Calculated properties

r²SCAN+D3(BJ)-ATM gives rhombohedral ordered Sb2S1.5Se0.5Te in R3m, No. 160 (remark: doubtful: the gap is so narrow that the bands may be inverted) a hole effective mass (harmonic mean over directions) of 0.300 m_0.

rVV10 gives rhombohedral CdAt2 in R-3m, No. 166 a hole effective mass (harmonic mean over directions) of 0.644 m_0, a polycrystalline shear modulus in the Voigt-Reuss-Hill approximation of 8.49 GPa, a VRH-averaged elastic modulus E of 22.33 GPa, an elastic stiffness c11 of 39.16 GPa and an elastic stiffness c12 of 15.81 GPa.

r2SCAN gives cubic ScYF6 in Fm-3m, No. 225 (remark: doubtful) a hole effective mass (harmonic mean over directions) of 3.996 m_0.

TM predicts that monoclinic AlGaInN3 in Cm, No. 8 (remark: doubtful) has a hole effective mass (harmonic mean over directions) of 0.403 m_0.

HLE17 gives BaBi2O6 in P-31m (remark: doubtful) a hole effective mass (harmonic mean over directions) of 5.212 m_0.

r2SCAN gives Ba3SrGe2Se8 in Pm a hole effective mass (harmonic mean over directions) of 0.503 m_0 and a max. Γ phonon freq. (computed cell) of 293.6 cm-1.

r²SCAN+D3(BJ)-ATM predicts that monoclinic ordered Na0.75Li1.25S in Pm, No. 6 (remark: doubtful) has a hole effective mass (harmonic mean over directions) of 1.165 m_0.

v2-sregTM gives monoclinic SnHgK2SSe3 in Cm, No. 8 (remark: doubtful) a hole effective mass (harmonic mean over directions) of 1.190 m_0.

r2SCAN predicts that monoclinic Be4SiC3N8 in C2, No. 5 has a hole effective mass (harmonic mean over directions) of 1.716 m_0 and a max. Γ phonon freq. (computed cell) of 2288 cm-1.

PBEsol predicts that rhombohedral Zn2CdBe2S5 in R3m, No. 160 has a hole effective mass (harmonic mean over directions) of 0.646 m_0.

PBEsol predicts that monoclinic ordered In0.5Al0.25Ga0.25S0.5Te0.25Se0.25 in Pm, No. 6 has a hole effective mass (harmonic mean over directions) of 0.577 m_0, a polycrystalline shear modulus in the Voigt-Reuss-Hill approximation of 19.51 GPa, a VRH-averaged elastic modulus E of 47.24 GPa, a max. Γ phonon freq. (computed cell) of 420.8 cm-1, a formation energy referenced to the Pm phases of In2Ga2S2TeSe and In2Al2S2TeSe of -3.108 meV per atom and a Poisson's ratio (Hill) of 0.210.

r2SCAN gives orthorhombic MgSrSe4 in I222, No. 23 a hole effective mass (harmonic mean over directions) of 0.684 m_0.

HSE06 gives Ag2HgSnTeSe3 in Cm (remark: doubtful: the gap is so narrow that the bands may be inverted) a hole effective mass (harmonic mean over directions) of 0.108 m_0.

LAK predicts that MgBeZn4Te6 in P3m1 has a hole effective mass (harmonic mean over directions) of 0.325 m_0.

PBEsol predicts that InAlN2 in P3m1 (+1.5% uniaxial strain along [0001]) has a hole effective mass (harmonic mean over directions) of 0.368 m_0, a strain energy of 2.520 meV per atom and a σ (uniaxial, tension positive) of 4.303 GPa.

PBEsol gives rhombohedral SnCs2S2O8 in R-3m, No. 166 a hole effective mass (harmonic mean over directions) of 2.022 m_0, a polycrystalline shear modulus in the Voigt-Reuss-Hill approximation of 11.96 GPa, a VRH-averaged elastic modulus E of 31.57 GPa, an elastic stiffness c11 of 56.87 GPa and an elastic stiffness c12 of 36.63 GPa.